[DFT (PBE)] SnSiGe2 (R3m): ρ = 4.701 g/cm³, average nearest-neighbor distance = 2.489 angstrom, lattice parameter a = 4.172 angstrom, length of lattice vector c = 20.53 angstrom, mean Si–neighbor distance (4 nearest neighbors) = 2.492 angstrom, mean Ge–neighbor distance (4 nearest neighbors) = 2.561 angstrom